DFT results

SevenNet-l3i5 (machine-learned potential) gives P(S) (site 1 of 3) in NbWS₃Te (space group P3m1) (1-in-12 replacement) (remark: doubtful: it includes the strain energy of another functional's geometry) a substitution energy of 1.18 eV.
In the lab, Mg0.5Zn0.5O (alloy) shows a band gap of 4.5 eV (film). HSEsol gives a neutral O interstitial in MgZnO2 (space group R3m) (28-atom cell) a calculated widest gap in the density of states around E_F of 3.489 eV and a calculated gap between the highest occupied and lowest unoccupied levels of 3.489 eV.
PET-OMat-S (machine-learned potential) gives a freestanding sheet of Sn₃S₂TeSe₃ (remark: doubtful: the cell and its end members may not have kept one structure) an alloy formation energy referenced to the corresponding Sn₃S₂Se₄ and Sn₃S₂Te₄ sheets of 8.298 meV/atom.
DFT (PBE) predicts that neutral Alᵢ in MgCu2-type SrAl₂ (simulation box of 24 atoms) has an average DOS within approximately ±0.4 eV of the Fermi level of 0.427 states/eV per atom.